DFT results

## AuIn2Ga2 [P4/mbm]
r²SCAN results
average Bader charge of Au: -0.85 e
average Bader charge of In: 0.30 e
average Bader charge of Ga: 0.13 e

## Ba2Pt6SnB [R-3m]
r²SCAN results
average Bader charge of Ba: 1.32 e
average Bader charge of Pt: -0.59 e
average Bader charge of Sn: 0.64 e
average Bader charge of B: 0.26 e

## Cu2Cr3TaS8 [Pm]
r²SCAN results
average Bader charge of Cu: 0.59 e
average Bader charge of Cr: 1.38 e
average Bader charge of Ta: 2.11 e
average Bader charge of S: -0.93 e

## C4H5ON2Br [P-1]
r2SCAN+rVV10 results
average Bader charge of C: 0.41 e
average Bader charge of H: 0.22 e
average Bader charge of O: -0.80 e
average Bader charge of N: -0.97 e
average Bader charge of Br: -0.01 e

## PrMg2Cu9 [P6_3/mmc]
r²SCAN results
average Bader charge of Pr: 1.48 e
average Bader charge of Mg: 1.55 e
average Bader charge of Cu: -0.51 e

## SrMg [C2/m]
r²SCAN results
average Bader charge of Sr: 1.08 e
average Bader charge of Mg: -1.08 e

## BaGeO2S [Cmcm]
r²SCAN results
average Bader charge of Ba: 1.59 e
average Bader charge of Ge: 2.22 e
average Bader charge of O: -1.32 e
average Bader charge of S: -1.18 e

## Au8GaSb2 [C2/m]
r²SCAN results
average Bader charge of Au: -0.26 e
average Bader charge of Ga: 0.74 e
average Bader charge of Sb: 0.66 e

## ordered Ba0.5Sr0.5AgZn [P-3m1]
r²SCAN results
average Bader charge of Ba: 1.22 e
average Bader charge of Sr: 1.36 e
average Bader charge of Ag: -0.92 e
average Bader charge of Zn: -0.37 e

## Sc5GaSn3 [P6_3/mcm]
r²SCAN results
average Bader charge of Sc: 1.40 e
average Bader charge of Ga: -1.27 e
average Bader charge of Sn: -1.91 e

## ordered In1.5Ga0.5O3 [Ia-3]
r²SCAN results
average Bader charge of In: 1.95 e
average Bader charge of Ga: 1.99 e
average Bader charge of O: -1.31 e

## La8As4PS3 [R-3m]
r2SCAN+rVV10 results
average Bader charge of La: 1.65 e
average Bader charge of As: -1.74 e
average Bader charge of P: -1.81 e
average Bader charge of S: -1.48 e

## skutterudite EuFe4P12
r²SCAN results
average Bader charge of Eu: 1.45 e
average Bader charge of Fe: 0.32 e
average Bader charge of P: -0.23 e

## CaIr2Al9 [I4_1/amd]
r²SCAN results
average Bader charge of Ca: 1.36 e
average Bader charge of Ir: -5.51 e
average Bader charge of Al: 1.07 e

## V9GaGeSi [Pmm2]
r²SCAN results
average Bader charge of V: 0.45 e
average Bader charge of Ga: -1.18 e
average Bader charge of Ge: -1.42 e
average Bader charge of Si: -1.48 e

## BaCu2SiSe4 [I222]
r2SCAN+rVV10 results
average Bader charge of Ba: 1.49 e
average Bader charge of Cu: 0.33 e
average Bader charge of Si: 2.20 e
average Bader charge of Se: -1.09 e